{"compound": "Cd3SSeTe", "space_group": "Imm2", "method": "PET-OMAD-S (machine-learned potential)", "formation energy [eV per atom]": -0.50}
{"compound": "Mg2SnSiN4", "space_group": "I-4", "method": "LDA", "remark": "doubtful: it includes the strain energy of another functional's geometry", "formation energy [eV per atom]": -1.01}
{"compound": "Ga5P4As", "space_group": "Imm2", "method": "MACE-MPA-0 (machine-learned potential)", "formation energy [eV per atom]": -0.42}
{"compound": "Sb2SeTe2", "space_group": "R3m", "system": "two-dimensional crystal, 1 layer", "method": "PBE+D3(BJ)", "formation energy [eV per atom]": -0.07}